Calculated properties

Calculations on the neutral Ti vacancy in 1T-TiTe$_2$ (Ti-rich limit) with r²SCAN+rVV10 yield an unrelaxed E$_{form}$ of 4.13 eV and a ΔM$_{tot}$ of 0.0 μB.
With r2SCAN meta-GGA, we obtain for the neutral Mn vacancy in antiperovskite Mn$_3$PdN (space group No. 221) (Mn-rich limit) an unrelaxed E$_{form}$ of 1.62 eV and a ΔM$_{tot}$ of 4 μB.
With r²SCAN+rVV10, we obtain for the neutral O vacancy in KBa$_4$Sb$_3$O (space group No. 140) (O-rich limit) an unrelaxed E$_{form}$ of 6.48 eV and a ΔM$_{tot}$ of 0.0 μB.
Calculations on the neutral Al vacancy in CaYPd$_4$Al$_2$ (space group No. 187) (Al-rich limit) with r2SCAN meta-GGA yield an unrelaxed E$_{form}$ of 2.38 eV and a ΔM$_{tot}$ of 0.0 μB.
With r2SCAN meta-GGA, we obtain for the neutral O vacancy in Ba$_7$Ir$_6$O$_{19}$ (space group No. 12) (Wyckoff position 4i (0.2, 0, 0.11), O-rich limit) an unrelaxed E$_{form}$ of 3.26 eV and a ΔM$_{tot}$ of 0.0 μB.
With r2SCAN meta-GGA, we obtain for the neutral F vacancy in BaAgZr$_2$F$_{11}$ (space group No. 88) (at (0.07, 0.04, 0.17), Wyckoff 16f, μ_F at the F-rich limit) an unrelaxed E$_{form}$ of 6.17 eV and a ΔM$_{tot}$ of 1 μB.
With r2SCAN meta-GGA, we obtain for the neutral O vacancy in Y$_2$MoO$_6$ (space group No. 142) (Wyckoff position 32g (0.17, 0.07, 0.84), O-rich limit) an unrelaxed E$_{form}$ of 5.39 eV and a ΔM$_{tot}$ of 0.0 μB.
Calculations on a neutral La vacancy in La6P2Se3S (space group C2/m) (site 4i at 0.5 0 0.26, La-rich) with r²SCAN+rVV10 yield an unrelaxed E$_{form}$ of 3.20 eV.